Calculated properties

InMe3 adsorbed on diamond(111), with one H on each top C atom, coverage 1.14 per nm², intact
functional: rev-vdW-DF2//r2SCAN+rVV10
remark: not checked against measurements
adsorption energy E_ads (negative = exothermic): -0.43 eV

MoCp2Cl2 adsorbed on Mo(110) precovered with 24.0 B per nm², 1.75 nm² cell
functional: rev-vdW-DF2
remark: this method missed its lab check on clean surfaces; the search may have missed a lower arrangement of the layer
E_ads (negative if bound): -2.01 eV

Rh(acac)(cod) adsorbed on Rh(111) precovered with 11.4 Al per nm², 1.57 nm² cell, acac: acetylacetonate, cod: 1,5-cyclooctadiene
functional: r2SCAN+rVV10//rev-vdW-DF2
remark: the same calculation in rev-vdW-DF2 missed its lab check on clean surfaces; a bond is so stretched that an adsorbate may be little more than its pieces; the layer has a lower arrangement that the search missed; the search may have missed a lower arrangement of the layer; the slab's lower magnetic state isn't used
E_ads (negative if bound): -4.54 eV

Cu(hfac)(vtms) adsorbed on Al-terminated θ-CuAl2(001) precovered with 1.6 hfac per nm², 1.83 nm² cell, hfac: hexafluoroacetylacetonate, vtms: vinyltrimethylsilane, SiC5H12
functional: optB88-vdW//rev-vdW-DF2
remark: the same calculation in rev-vdW-DF2 missed its lab check on clean surfaces; the surface itself rearranges; the layer rearranges into a higher form than its reference, and a lower one may exist
E_ads (negative if bound): -2.99 eV

Ru(EtCp)2 adsorbed on Ru(10-15) precovered with 11.8 H per nm², 1.69 nm² cell
functional: optB88-vdW//rev-vdW-DF2
remark: the same calculation in rev-vdW-DF2 missed its lab check on clean surfaces; an adsorbate's ring lies on the surface, and has nearly left its metal; an adsorbed state may be short-lived
E_ads (negative if bound): -1.60 eV
E_ads − E_ads(clean surface), positive if weaker: 1.26 eV

MoF6 adsorbed on bare InP(110), coverage 0.68 per nm², intact
functional: rev-vdW-DF2//r2SCAN+rVV10
remark: the same calculation in r2SCAN+rVV10 missed its lab check
adsorption energy E_ads (negative = exothermic): -0.81 eV

adsorbed TiI4 on a bare monoclinic HfO2 (-111) surface, coverage 0.76 per nm², intact
functional: ωB97M-V//r2SCAN+rVV10
remark: not checked against measurements; at best metastable, as a reacted form is lower in r2SCAN+rVV10
adsorption energy E_ads (negative = exothermic): -3.67 eV

I2 adsorbed on Si-terminated MnP-type RhSi(011) (axes b < a < c) precovered with 17.7 F per nm², 1.58 nm² cell
functional: optB88-vdW//rev-vdW-DF2
remark: the same calculation in rev-vdW-DF2 missed its lab check on clean surfaces; the surface itself rearranges; an adsorbed state may be short-lived; only a state on top of the layer, and a chemisorbed one may have been missed; the layer has a lower arrangement that the search missed; may include a further rebuilding of the surface
E_ads (negative if bound): -0.51 eV